Simulation summary

CoSi₂, {100}-microfaceted close-packed step (A step) on the (111) surface, fluorite structure, unreconstructed, terrace ending in a whole Si-Co-Si layer, one layer high, from the vicinal (112) surface with terraces 8.7 Å wide, second lowest-energy edge termination in PBEsol at midway chemical potentials, whose least coordinated atom is Si with 5 neighbours, stoichiometric; RPBE on rescaled PBEsol geometries (remark: the same calculation in r2SCAN+rVV10 missed its lab check); step formation energy E_step per unit cell along the step: 1003 meV; E_step per unit length: 263.3 meV/Å
Al (Fm3̄m), B step edge (close-packed, triangular microfacet) on the (111) face, unreconstructed, one layer high, from the vicinal (221) surface with terraces 8.2 Å wide; PBEsol (remark: the same calculation in r2SCAN+rVV10 missed its lab check); step formation energy E_step per unit cell along the step: 265 meV; E_step per unit length: 93.4 meV/Å
TiN (Fm3̄m), close-packed B-type step (triangular microfacet) on the N-terminated (111) surface, unreconstructed, one layer high, from the vicinal (221) surface with terraces 8.6 Å wide, lowest-energy edge termination in PBEsol at midway chemical potentials, whose least coordinated atom is N with 3 neighbours, with 0.67 fewer N atoms per period than the crystal and its terraces would have; RPBE on rescaled PBEsol geometries (remark: the same calculation in r2SCAN+rVV10 missed its lab check; the unreconstructed terrace may be unstable against steps); formation energy per step period at the center of the chemical potential range bounded by the pure elements: -475 meV; step energy per unit length at chemical potentials midway between the pure-element limits: -157.0 meV/Å; titanium-rich step-edge formation energy per repeat (μ_Ti at its pure-element value): -1498 meV; nitrogen-rich step-edge formation energy per repeat (μ_N at its pure-element value): 548 meV
Ru (P6₃/mmc), step along the [12̄10] direction, of the type produced by an offcut toward (101̄0), on the (101̄1)-oriented surface, unreconstructed, terrace ending in a close pair of planes, one layer high, from the vicinal (20-21) surface with terraces 8.5 Å wide, second lowest-energy edge termination in PBEsol, whose least coordinated atom is Ru with 6 neighbours; RPBE on rescaled PBEsol geometries (remark: the same calculation in r2SCAN+rVV10 missed its lab check; depends on the convention for the terraces' area, here their perpendicular projection); step formation energy E_step per unit cell along the step: 681 meV; E_step per unit length: 249.7 meV/Å
Cu (Fm3̄m), loosely packed step along the [112̄] direction on the (111) facet, unreconstructed, one layer high, from the vicinal (243) surface with terraces 7.6 Å wide; PBEsol (remark: the same calculation in r2SCAN+rVV10 missed its lab check); step formation energy E_step per unit cell along the step: 617 meV; E_step per unit length: 141.2 meV/Å
MoSi₂, [11̄0]-oriented step edge on the (110) face, C11b structure, unreconstructed, one layer high, from the vicinal (1 1 -1) surface with terraces 7.8 Å wide, lowest-energy edge termination in PBEsol at midway chemical potentials, whose least coordinated atom is Si with 5 neighbours, with 1 more Si atom per period than the crystal and its terraces would have; r2SCAN+rVV10 on rescaled PBEsol geometries (remark: this method missed its lab check; not converged with the slab's thickness or the k-mesh); formation energy per step period at the center of the chemical potential range bounded by the pure elements: 239 meV; step energy per unit length at chemical potentials midway between the pure-element limits: 52.8 meV/Å; molybdenum-rich step-edge formation energy per repeat (μ_Mo at its pure-element value): 606 meV; silicon-rich step-edge formation energy per repeat (μ_Si at its pure-element value): -128 meV
RuAl (Pm3̄m), [11̄0]-oriented step edge on the (110) face, unreconstructed, one layer high, from the vicinal (4 4 -1) surface with terraces 11.9 Å wide, lowest-energy edge termination in PBEsol at midway chemical potentials, whose least coordinated atom is Al with 7 neighbours, with 0.5 more Al atoms per period than the crystal and its terraces would have; LDA on rescaled PBEsol geometries (remark: the same calculation in r2SCAN+rVV10 missed its lab check; not converged with the slab's thickness or the k-mesh); formation energy per step period at the center of the chemical potential range bounded by the pure elements: 119 meV; step energy per unit length at chemical potentials midway between the pure-element limits: 28.3 meV/Å; ruthenium-rich step-edge formation energy per repeat (μ_Ru at its pure-element value): 433 meV; aluminum-rich step-edge formation energy per repeat (μ_Al at its pure-element value): -195 meV
NiSi₂, {100}-microfaceted close-packed step (A step) on the (111) surface, fluorite structure, unreconstructed, terrace ending in a whole Si-Ni-Si layer, one layer high, from the vicinal (335) surface with terraces 12.1 Å wide, third lowest-energy edge termination in PBEsol at midway chemical potentials, whose least coordinated atom is Ni with 4 neighbours, with 1 fewer Si atom per period than the crystal and its terraces would have; RPBE on rescaled PBEsol geometries (remark: the same calculation in r2SCAN+rVV10 missed its lab check); formation energy per step period at the center of the chemical potential range bounded by the pure elements: 706 meV; step energy per unit length at chemical potentials midway between the pure-element limits: 182.4 meV/Å; nickel-rich step-edge formation energy per repeat (μ_Ni at its pure-element value): 472 meV; silicon-rich step-edge formation energy per repeat (μ_Si at its pure-element value): 940 meV